According to GFN1-xTB (tight binding), InGaAlP₃ (Cm, monoclinic) has an isotropic shear modulus μ (Hill approximation) of 33.76 GPa, a Young's modulus E in the Hill approximation of 87.53 GPa, an isotropic Poisson ratio (VRH) of 0.296, a calculated Vickers hardness (empirical relation) of 5.098 GPa, a longitudinal wave speed cL in a polycrystal of 5.651 km s⁻¹ and a S-wave velocity of the polycrystalline material of 3.040 km s⁻¹.